compound, space group, system, method, remark, result
HfV6Sn6, P6/mmm, -, PBEsol, -, wavenumber of the lowest-lying optical phonon at the Brillouin zone centre (negative if imaginary) 69.68 cm-1
AlIn3S4, Pm, -, PET-MAD-S 1.6 (machine-learned potential), doubtful: it relaxed to a cell whose proportions differ from the given one's by over 8%, formation energy -0.8 eV/atom
MgVPd14, P4/mmm, "neutral missing Pd atom (Va_Pd) (site 5 of 5), 32-site supercell, all Δμ = 0 relative to the elemental phases", SevenNet-0 (machine-learned potential), -, formation enthalpy 1.1 eV
Mo3VS6Se2, P3m1, "neutral missing S atom (Va_S) (site 3 of 6), supercell of 36 atoms", HISS, -, total magnetization of the cell 3.133 Bohr magnetons; largest local spin magnetic moment μ_spin 1.194 Bohr magnetons
YLuAu6, Pmm2, -, r²SCAN, -, average distance between Lu and its 12 nearest neighbours 3.011 Å
Cr3Si-type V3Ni, -, "Bi on the vanadium site (Bi_V), substitution level 1/24", r²SCAN, -, energy of substitution 1.9 eV
K2IrF6, P-3m1, -, HISS, doubtful, theoretical largest Eg near the Fermi energy 3.192 eV
sulvanite-type Cu3VSe4, -, "Ni on the Cu site (Ni_Cu), substitution level 1/12", SevenNet-0 (machine-learned potential), -, energy of substitution 0.2 eV